## reaction Ni(CH2CHCH2)(Cp)* → Ni(Cp)* + CH2CHCH2* on Ni-terminated δ-Ni2Si(100) (axes b < a < c) precovered with 22.9 Ni per nm², 1.05 nm² surface supercell
r²SCAN+rVV10//rev-vdW-DF2 results
remark: the same calculation in rev-vdW-DF2 missed its lab check on clean surfaces' barriers; the barrier may be too high, as the path starts above the reactants' lowest state; may include the slab's own magnetism; the program warned about an electronic state; no saddle was found on the path; the clean surface's value is doubtful
adsorbate-induced change in the proposed pathway's maximum energy with respect to the clean surface (gas reference): -0.35 eV

## the reaction H2* → 2 H* on Ru(10-15) precovered with 1.8 dmbd per nm², 1.69 nm² cell, dmbd: 2,3-dimethylbutadiene
r²SCAN+rVV10//rev-vdW-DF2 results
remark: the same calculation in rev-vdW-DF2 missed its lab check on clean surfaces' barriers; no saddle was found on the path; the clean surface's cell may differ in width
adsorbate-induced change in the proposed pathway's maximum energy with respect to the clean surface (gas reference): -0.01 eV

## the reaction Mo((CH3)3CN)2Cl2* → Mo((CH3)3CN)2Cl* + Cl* on Mo(110) precovered with 9.1 NH per nm², 1.75 nm² cell
r²SCAN+rVV10//rev-vdW-DF2 results
remark: the same calculation in rev-vdW-DF2 missed its lab check on clean surfaces' barriers; the layer has a lower arrangement that the search missed; the barrier may be far too high, as the path may not begin at the reactant's lowest pose; no saddle was found on the path; the clean surface's value is doubtful
adsorbate-induced change in the proposed pathway's maximum energy with respect to the clean surface (gas reference): 2.43 eV